First-principles data

Formula  Case  Method  Distance from the H atom to its nearest neighbour, Cd (charge +1) [Å]  Displacement of the H atom from the lattice site (charge +1) [Å]  Distance from the H atom to its nearest neighbour, Cd (charge -1) [Å]  Displacement of the H atom from the lattice site (charge -1) [Å]
zinc-blende CdTe  H on the Te site  DD-RSH-CAM  1.97  0.98  1.89  1.47